| Formula | Symmetry | Case | Method | Remark | Result |
|---|---|---|---|---|---|
| Mn7Fe | Fm-3m | neutral Mn monovacancy (V(Mn)) (next to 2 Fe and 10 Mn), calculated in a cell of 32 atoms | BEEF-vdW | doubtful | total magnetization of the cell 1.182 μ_B |
| Gd3InO6 | Cmc21 | In-site Sn (Sn(In)), sublattice concentration 1/4 | BEEF-vdW | doubtful | total magnetization of the cell 83.07 μ_B |
| VPt3Se5Te3 | P3m1 | Pt-site Bi (Bi(Pt)) (site 3 of 3), sublattice concentration 1/9 | HSE06+D3(BJ) | - | total magnetization of the cell 6.023 μ_B; maximum local spin moment 1.950 μ_B |
| cadmium diarsenide | I4122 | Cd-site Hf (Hf(Cd)), sublattice concentration 1/8 | rSCAN | doubtful | total magnetization of the cell 0.149 μ_B; maximum local spin moment 0.070 μ_B |
| ordered Rb2Cd0.5Zn0.5Sn | C2/m | Zn-site Ag (Ag(Zn)), sublattice concentration 1/4 | DSH | doubtful | total magnetization of the cell 1 μ_B |
| Rb3KCu2P2 | Pm | neutral Rb vacancy (site 2 of 3), 32-atom cell | r2SCAN | doubtful: the moment doesn't fit the electron count, so bands are partly filled on this k-mesh | total magnetization of the cell 0.502 μ_B; maximum local spin moment 0.064 μ_B |
| HCrO2 | Cc | neutral O monovacancy (V(O)) (site 2 of 2), calculated in a cell of 32 atoms | r2SCAN | - | total magnetization of the cell 0.000 μ_B; maximum local spin moment 2.822 μ_B |
| BaH2O7Br2 | C2/c | Br-site S (S(Br)), sublattice concentration 1/4 | PBEsol | - | total magnetization of the cell 1 μ_B; maximum local spin moment 0.151 μ_B |
| Ga6AlAs7 | R3 | neutral As monovacancy (V(As)) (site 1 of 3), calculated in a cell of 42 atoms | r2SCAN | doubtful | total magnetization of the cell 0.500 μ_B; maximum local spin moment 0.051 μ_B |
| BaAlGeF | P4/nmm | neutral interstitial Cu (Cu(i)), calculated in a cell of 32 atoms | PBEsol | doubtful | total magnetization of the cell 0.286 μ_B; maximum local spin moment 0.024 μ_B |
| HfSnO4 | Pmmm | Hf-site Bi (Bi(Hf)) (site 2 of 2), sublattice concentration 1/4 | r2SCAN | doubtful | total magnetization of the cell 0.500 μ_B; maximum local spin moment 0.087 μ_B |
| FeGaAl | I4mm | neutral Al antisite on the Fe site (Al(Fe)), calculated in a cell of 27 atoms | r2SCAN+rVV10 | doubtful | total magnetization of the cell 0.206 μ_B; maximum local spin moment 1.093 μ_B |
| YH2Cl | P6/mmm | Cl-site Se (Se(Cl)), 25% Se doping | PBEsol | doubtful | total magnetization of the cell 0.440 μ_B; maximum local spin moment 0.214 μ_B |
| CsTlIn2I4 | P2/m | neutral In monovacancy (V(In)) (site 1 of 2), calculated in a cell of 32 atoms | PBEsol | doubtful | total magnetization of the cell 0.942 μ_B |
| Cu2HgSnTe4 | I-42m | Hg-site vanadium, sublattice concentration 1/4 | r2SCAN+D3(BJ) | doubtful: the moment doesn't fit the electron count, so bands are partly filled on this k-mesh | total magnetization of the cell 2.635 μ_B; maximum local spin moment 2.468 μ_B |
| MgZn2Se3 | I-4m2 | Cu substituting for Mg, 20% Cu | r2SCAN | - | total magnetization of the cell 1 μ_B; maximum local spin moment 0.321 μ_B |
| ordered Mg0.25Cd0.25Zn0.5Te | Pm | Te-site As (As(Te)) (next to 1 Cd, 2 Mg and 1 Zn), 6.25% As doping | WC | doubtful | total magnetization of the cell 0.484 μ_B; maximum local spin moment 0.139 μ_B |
| ordered Ba0.5Ca0.5RuO4 | P-1 | O-site N (N(O)) (4-fold site), sublattice concentration 1/24 | mTASK | - | total magnetization of the cell 11 μ_B; maximum local spin moment 1.184 μ_B |
| Cu2InO4 | I41/a | neutral He interstitial, 28-atom cell | r2SCAN | doubtful: the smearing may have much effect on the result | total magnetization of the cell 3.986 μ_B |
| zinc telluride | - | Zn-site Sc (Sc(Zn)), sublattice concentration 1/16 | r2SCAN+rVV10 | doubtful: the moment doesn't fit the electron count, so bands are partly filled on this k-mesh | total magnetization of the cell 0.775 μ_B; maximum local spin moment 0.464 μ_B |
| Cs2TeO2F4 | C2/m | O-site Cl (Cl(O)), sublattice concentration 1/8 | TASK | - | total magnetization of the cell 1 μ_B; maximum local spin moment 0.270 μ_B |
| RbBeI3 | C2/m | neutral Rb monovacancy (V(Rb)), calculated in a cell of 30 atoms | r2SCAN | - | total magnetization of the cell 1 μ_B; maximum local spin moment 0.065 μ_B |
| WZ indium monoarsenide | - | In-site Ta (Ta(In)), sublattice concentration 1/18 | AM05 | doubtful: the moment doesn't fit the electron count, so bands are partly filled on this k-mesh | total magnetization of the cell 1.729 μ_B; maximum local spin moment 0.846 μ_B |
| SrRuCoO6 | P312 | neutral O interstitial (O(i)), calculated in a cell of 27 atoms | PBEsol | - | total magnetization of the cell 2.999 μ_B; maximum local spin moment 0.590 μ_B |